Simulation summary

| Formula | Space group | Theory | Result |
|---|---|---|---|
| double perovskite La$_2$NiO$_6$Ti | - | r2SCAN+U | n(Ti 3d) per atom summed over filled states 1.9; Ti 3d-band center vs. VBM (occupied states) -3.17 eV; n(O 2p) per atom summed over filled states 4.9; O 2p-band center vs. VBM (occupied states) -2.27 eV |
| (NH4)2HAsO4 | P21/c | r2SCAN+rVV10 | n(N 2p) per atom summed over filled states 4.3; N 2p-band center vs. VBM (occupied states) -6.28 eV; n(H 1s) per atom summed over filled states 0.4; H 1s-band center vs. VBM (occupied states) -6.48 eV; n(As 4s) per atom summed over filled states 0.5; As 4s-band center vs. VBM (occupied states) -7.96 eV |
| PdYZn$_2$ | Cmcm, No. 63 | r²SCAN | n(Y 4d) per atom summed over filled states 2.4; mean energy of the filled yttrium 4d states measured from the Fermi level -2.37 eV; n(Pd 4d) per atom summed over filled states 9.4; mean energy of the filled palladium 4d states measured from the Fermi level -3.47 eV; n(Zn 3d) per atom summed over filled states 10; mean energy of the filled zinc 3d states measured from the Fermi level -7.35 eV |
| Br$_4$InK | Pnna, No. 52 | r2SCAN+rVV10 | n(K 3p) per atom summed over filled states 6.0; K 3p-band center vs. VBM (occupied states) -11.66 eV; n(In 5s) per atom summed over filled states 0.9; In 5s-band center vs. VBM (occupied states) -5.46 eV; n(In 5p) per atom summed over filled states 1.4; n(Br 4p) per atom summed over filled states 5.4 |
| C12H14ClN5O4 | P-1 | r2SCAN+rVV10 | n(N 2p) per atom summed over filled states 3.6; N 2p-band center vs. VBM (occupied states) -4.66 eV; n(Cl 3p) per atom summed over filled states 5.0; Cl 3p-band center vs. VBM (occupied states) -3.75 eV |
| B$_2$Ge$_2$O$_8$Sr | Pnma, No. 62 | r²SCAN | n(O 2p) per atom summed over filled states 5.0; O 2p-band center vs. VBM (occupied states) -2.66 eV |
| Fe$_4$K$_7$Te$_8$ | Cc, No. 9 | r2SCAN+rVV10 | n(K 3p) per atom summed over filled states 6.0; K 3p-band center vs. VBM (occupied states) -14.18 eV; n(Fe 3d) per atom summed over filled states 6.6; Fe 3d-band center vs. VBM (occupied states) -3.17 eV; n(Te 5s) per atom summed over filled states 1.8; Te 5s-band center vs. VBM (occupied states) -10.53 eV |
| AgCd$_2$CuF$_8$ | P$\bar{1}$, No. 2 | r2SCAN+U | n(Ag 4d) per atom summed over filled states 9.3; Ag 4d-band center vs. VBM (occupied states) -2.20 eV; n(Cu 3d) per atom summed over filled states 9.1; Cu 3d-band center vs. VBM (occupied states) -3.07 eV; n(Cd 4d) per atom summed over filled states 10; Cd 4d-band center vs. VBM (occupied states) -5.88 eV |
| Ag$_3$La$_2$Y | P4/mmm, No. 123 | r²SCAN | n(La 5d) per atom summed over filled states 2.3; mean energy of the filled lanthanum 5d states measured from the Fermi level -1.69 eV; n(La 4f) per atom summed over filled states 0.1; mean energy of the filled lanthanum 4f states measured from the Fermi level -1.45 eV; n(Y 4d) per atom summed over filled states 2.1; mean energy of the filled yttrium 4d states measured from the Fermi level -1.90 eV |
| TbCoGa5 | P4/mmm | r²SCAN | n(Tb 5d) per atom summed over filled states 2.6; mean energy of the filled terbium 5d states measured from the Fermi level -3.01 eV; n(Co 3d) per atom summed over filled states 8.0; mean energy of the filled cobalt 3d states measured from the Fermi level -1.82 eV; n(Ga 4s) per atom summed over filled states 1.1; mean energy of the filled gallium 4s states measured from the Fermi level -6.59 eV |
| In$_4$Ir$_2$Zr$_5$ | Pbam, No. 55 | r²SCAN | n(In 5p) per atom summed over filled states 2.3; mean energy of the filled indium 5p states measured from the Fermi level -2.98 eV |
| P$_2$Pd$_8$Sn | C2/m, No. 12 | r²SCAN | n(P 3p) per atom summed over filled states 3.4; mean energy of the filled phosphorus 3p states measured from the Fermi level -5.51 eV |